Formula & Space group & Case & Method & Result & lab value \\
\hline
SrV$_{10}$O$_{15}$ & Cmce & - & r2SCAN+U & density 5.00 g cm⁻³; energy above the lowest-energy combination of other phases -17 meV per atom & - \\
MgTi$_4$Co$_5$ & P4/mmm & - & r2SCAN+rVV10 & density 6.37 g cm⁻³; energy above the lowest-energy combination of other phases 12 meV per atom; cohesive energy E$_c$ 4.96 eV/atom; density of states at the Fermi level 0.46 per eV per atom & - \\
HfNiRh$_2$ & P4/mmm & - & r²SCAN & density 12.83 g cm⁻³; energy above the lowest-energy combination of other phases 1 meV per atom; density of states at the Fermi level 0.75 per eV per atom & - \\
VAl & Cmmm & - & r²SCAN & density 4.45 g cm⁻³; energy above the lowest-energy combination of other phases -4 meV per atom; cohesive energy E$_c$ 4.44 eV/atom; density of states at the Fermi level 0.37 per eV per atom & - \\
Ba$_3$Hg$_2$O & Cmcm & - & r2SCAN+rVV10 & density 6.77 g cm⁻³; energy above the lowest-energy combination of other phases 75 meV per atom; cohesive energy E$_c$ 3.11 eV/atom; density of states at the Fermi level 0.62 per eV per atom & - \\
Te$_2$O$_5$ (tellurium pentoxide) & P2$_1$ & - & r2SCAN+rVV10 & density 5.78 g cm⁻³; energy above the lowest-energy combination of other phases -1 meV per atom; cohesive energy E$_c$ 3.81 eV/atom & density = 5.69 g/cm³ \\
PtBe$_{16}$Sn$_8$Ge$_7$As$_{32}$ & P2 & - & r²SCAN & density 5.20 g cm⁻³; energy above the lowest-energy combination of other phases 47 meV per atom; cohesive energy E$_c$ 3.52 eV/atom; density of states at the Fermi level 0.09 per eV per atom & - \\
Fe$_4$Ni & Fmmm & - & r²SCAN & density 8.13 g cm⁻³; energy above the lowest-energy combination of other phases 36 meV per atom; cohesive energy E$_c$ 4.68 eV/atom; density of states at the Fermi level 0.77 per eV per atom & - \\
Mn6Ni16Si7 & Fm-3m & - & r²SCAN & density 7.22 g cm⁻³; energy above the lowest-energy combination of other phases -41 meV per atom; cohesive energy E$_c$ 4.88 eV/atom; density of states at the Fermi level 0.56 per eV per atom & - \\
FeSn$_2$ (iron distannide) & I4/mcm & - & BEEF-vdW & density 8.27 g cm⁻³; energy above the lowest-energy combination of other phases 52 meV per atom; density of states at the Fermi level 0.26 per eV per atom & - \\
Hf2ZrFe9 & R-3m & - & r²SCAN & density 9.42 g cm⁻³; energy above the lowest-energy combination of other phases 25 meV per atom; cohesive energy E$_c$ 5.21 eV/atom; density of states at the Fermi level 0.39 per eV per atom & - \\
Sr$_3$Ge$_2$O$_7$ & I4/mmm & NM calculation & r²SCAN & density 5.93 g cm⁻³; cohesive energy E$_c$ 5.33 eV/atom & - \\
Hf$_2$In & I4/mcm & - & r2SCAN+rVV10 & density 11.86 g cm⁻³; energy above the lowest-energy combination of other phases 118 meV per atom; cohesive energy E$_c$ 5.46 eV/atom; density of states at the Fermi level 0.80 per eV per atom & - \\
Zr$_3$Ir$_5$Be$_2$ & P4/mbm & - & r²SCAN & density 13.91 g cm⁻³; energy above the lowest-energy combination of other phases -144 meV per atom; cohesive energy E$_c$ 7.00 eV/atom; density of states at the Fermi level 0.25 per eV per atom & - \\
SrAl2Te2Se2 & Cccm & - & r2SCAN+rVV10 & density 4.37 g cm⁻³; energy above the lowest-energy combination of other phases 27 meV per atom; cohesive energy E$_c$ 4.04 eV/atom & - \\
1T-ZrS2 & P-3m1 & - & r²SCAN & density 3.58 g cm⁻³; energy above the lowest-energy combination of other phases -62 meV per atom; cohesive energy E$_c$ 5.66 eV/atom & density = 3.87 g/cm³ (hexagonal), cohesive energy = 5.98 eV per atom (heats of formation) \\